Sn3Ce, (111) surface slab, thickness ~8 Å, Y replacing the outermost Ce atoms | PBE | average distance from each atom to its closest neighbor: 3.253 Å | geometric thickness (center to center of the outermost atoms): 5.688 Å | substituent–host NN distance in the slab: 3.146 Å
Nb (columbium), (110) surface slab, thickness ~12 Å, Ni replacing the outermost Nb atoms | PBE | average distance from each atom to its closest neighbor: 2.564 Å | geometric thickness (center to center of the outermost atoms): 8.381 Å | substituent–host NN distance in the slab: 2.492 Å
NbS2 (P63/mmc), sheet, 2 layers | PBE+D3(BJ) | average distance from each atom to its closest neighbor: 2.468 Å | geometric thickness (center to center of the outermost atoms): 8.945 Å | mean layer spacing: 5.803 Å
ordered Sc2Se0.5S2.5, 2D slab | PBE | average distance from each atom to its closest neighbor: 2.498 Å | geometric thickness (center to center of the outermost atoms): 6.298 Å | lattice parameter a: 3.534 Å | b: 13.88 Å | mean nearest-neighbour (NN) distance of sulfur for a coordination number of 3: 2.567 Å
tetragonal In2Zn (101) (I4/mcm), 6.6 Å thick layer | PBE | average distance from each atom to its closest neighbor: 2.873 Å | geometric slab thickness excluding atomic radii: 5.297 Å | minimum nearest-neighbour distance: 2.701 Å
rock-salt TiN (Fm-3m), (001) surface, 8.5 Å film | PBE | average distance from each atom to its closest neighbor: 2.045 Å | geometric slab thickness excluding atomic radii: 6.455 Å | minimum nearest-neighbour distance: 1.968 Å
rhombohedral Fe4Mn3 (0001) (R-3m), 11.2 Å thick layer | PBEsol (remark: doubtful) | average distance from each atom to its closest neighbor: 2.292 Å | geometric slab thickness excluding atomic radii: 10.21 Å | minimum nearest-neighbour distance: 2.188 Å
LiMg2Sn (Cm), (010) surface, 8.1 Å film | LDA | average distance from each atom to its closest neighbor: 2.869 Å | geometric slab thickness excluding atomic radii: 8.293 Å | minimum nearest-neighbour distance: 2.554 Å
monoclinic SnSi2N4 (010) (P2_1/m), 4.6 Å thick layer | r2SCAN | average distance from each atom to its closest neighbor: 1.726 Å | geometric slab thickness excluding atomic radii: 3.705 Å | minimum nearest-neighbour distance: 1.612 Å
hexagonal MoGe (10-10) (P6/mmm), 15.6 Å thick layer | PBE | average distance from each atom to its closest neighbor: 2.629 Å | geometric slab thickness excluding atomic radii: 14.04 Å | minimum nearest-neighbour distance: 2.538 Å
monoclinic aluminum orthoniobate (100), 5.8 Å thick layer | PBE | average distance from each atom to its closest neighbor: 1.854 Å | geometric slab thickness excluding atomic radii: 4.078 Å | minimum nearest-neighbour distance: 1.817 Å
InSc2N3, (001) surface slab, approx. thickness: 10 Å, orientation: {110} (parent cubic basis), substitution: Al for outermost Sc | PBEsol | average distance from each atom to its closest neighbor: 2.064 Å | geometric thickness (center to center of the outermost atoms): 7.806 Å | substituent–host NN distance in the slab: 1.962 Å
α-quartz silicon(IV) oxide (0001) (P3_221), 16.4 Å thick layer | PBEsol | average distance from each atom to its closest neighbor: 1.606 Å | geometric slab thickness excluding atomic radii: 15.47 Å | minimum nearest-neighbour distance: 1.525 Å
hexagonal ZnMnO2 (11-20) (P-6m2), 5.3 Å thick layer | PBEsol (remark: not the ground state) | average distance from each atom to its closest neighbor: 1.990 Å | geometric slab thickness excluding atomic radii: 3.499 Å | minimum nearest-neighbour distance: 1.955 Å
PbSn4SeTe4 (I4mm), (100) surface, 4.5 Å film | PBE | average distance from each atom to its closest neighbor: 2.946 Å | geometric slab thickness excluding atomic radii: 3.530 Å | minimum nearest-neighbour distance: 2.805 Å
orthorhombic PdSeS (010) (P2_12_12_1), 11.5 Å thick layer | PBEsol | average distance from each atom to its closest neighbor: 2.271 Å | geometric slab thickness excluding atomic radii: 10.37 Å | minimum nearest-neighbour distance: 2.226 Å
orthorhombic ordered In0.5Ga0.5S (100) (Pmn2_1), 3.8 Å thick layer | PBEsol (remark: doubtful) | average distance from each atom to its closest neighbor: 2.388 Å | geometric slab thickness excluding atomic radii: 2.675 Å | minimum nearest-neighbour distance: 2.288 Å
cubic GdN (gadolinium(III) nitride) (Fm-3m), (110) surface plane, 8.7 Å thick layer | PBEsol | average distance from each atom to its closest neighbor: 2.332 Å | geometric slab thickness excluding atomic radii: 6.776 Å | minimum nearest-neighbour distance: 2.284 Å
tetragonal In3Ru (001) (P4_2/mnm), 10.9 Å thick layer | r2SCAN | average distance from each atom to its closest neighbor: 2.677 Å | geometric slab thickness excluding atomic radii: 10.56 Å | minimum nearest-neighbour distance: 2.635 Å
orthorhombic NbWO4 (010) (Cmmm), 10.6 Å thick layer | PBEsol | average distance from each atom to its closest neighbor: 1.959 Å | geometric slab thickness excluding atomic radii: 9.928 Å | minimum nearest-neighbour distance: 1.886 Å
tetragonal HfCo2Si2 (100) (I4/mmm), 5.6 Å thick layer | PBE | average distance from each atom to its closest neighbor: 2.338 Å | geometric slab thickness excluding atomic radii: 4.049 Å | minimum nearest-neighbour distance: 2.187 Å
orthorhombic VTa2C3 (010) (Immm), 8.7 Å thick layer | PBEsol | average distance from each atom to its closest neighbor: 2.080 Å | geometric slab thickness excluding atomic radii: 6.676 Å | minimum nearest-neighbour distance: 1.968 Å
Ga3As2Sb (C2), (100) surface, 12.4 Å film | PBEsol | average distance from each atom to its closest neighbor: 2.475 Å | geometric slab thickness excluding atomic radii: 11.04 Å | minimum nearest-neighbour distance: 2.417 Å
PtPdZn2 (Pmmm), (110) surface, 8.7 Å film | PBEsol | average distance from each atom to its closest neighbor: 2.594 Å | geometric slab thickness excluding atomic radii: 6.837 Å | minimum nearest-neighbour distance: 2.560 Å